According to PET-MAD-S 1.6+D3(BJ) (machine-learned potential), Cu₄Hg₂Si₂Te₇S (#1) has a polycrystalline shear wave velocity of 1.763 km/s and a Debye temperature from elastic constants of 197.5 K.
According to PET-OMat-S (machine-learned potential), La₈As₂PNS₃ (#12) has a polycrystalline shear wave velocity of 2.620 km/s and a Debye temperature from elastic constants of 285.7 K.
At the PBEsol level, Mn₃CoNi₄Al₈ (#139) shows a polycrystalline shear wave velocity of 3.554 km/s and a Debye temperature from elastic constants of 517.6 K.
At the PBEsol level, CoIrCu₄In₆ (#12) shows a polycrystalline shear wave velocity of 1.631 km/s and a Debye temperature from elastic constants of 218.0 K.
According to SevenNet-0 (machine-learned potential), Co₈MnAl₃Ga₄ (#221) has a polycrystalline shear wave velocity of 2.913 km/s and a Debye temperature from elastic constants of 427.0 K.
According to r2SCAN, Cd₄SeSPo₂ (#82) has a polycrystalline shear wave velocity of 1.468 km/s and a Debye temperature from elastic constants of 154.6 K.
According to PET-MAD-S 1.6 (machine-learned potential), Zn6Se4TeS (C222) has a polycrystalline shear wave velocity of 2.383 km/s and a Debye temperature from elastic constants of 277.9 K.
At the PBEsol level, Ba₂Pd₂Se₃S (#6) shows a polycrystalline shear wave velocity of 1.713 km/s and a Debye temperature from elastic constants of 190.8 K.
At the PET-OMat-S (machine-learned potential) level, Cr₇NiMo₈B₈ (#8) shows a polycrystalline shear wave velocity of 4.246 km/s and a Debye temperature from elastic constants of 635.8 K.
At the PBEsol level, Cs2K2TeSe (Imma) shows a polycrystalline shear wave velocity of 1.237 km/s, a Debye temperature from elastic constants of 118.9 K and a directional harmonic mean hole mass ⟨1/m_h*⟩⁻¹ of 1.338 m_e.
According to MACE-MPA-0 (machine-learned potential), SrCaMg₈Ge₆ (#139) has a polycrystalline shear wave velocity of 2.740 km/s and a Debye temperature from elastic constants of 321.2 K.
According to PBEsol, MnIr₄ (#87) (remark: not the ground state) has a polycrystalline shear wave velocity of 3.217 km/s and a Debye temperature from elastic constants of 445.0 K.
According to r2SCAN, TaMo₃W₂Al₂ (#107) has a polycrystalline shear wave velocity of 2.422 km/s and a Debye temperature from elastic constants of 323.4 K.
At the PET-OMAD-S (machine-learned potential) level, Ta₂Re₄W (#12) shows a polycrystalline shear wave velocity of 2.341 km/s and a Debye temperature from elastic constants of 313.6 K.
At the EAM (force field) level, CuPdAu₇ (#149) shows a polycrystalline shear wave velocity of 1.369 km/s and a Debye temperature from elastic constants of 182.5 K.
At the PBEsol level, Mn₂ZnO₆ (#162) shows a polycrystalline shear wave velocity of 3.698 km/s and a Debye temperature from elastic constants of 581.4 K.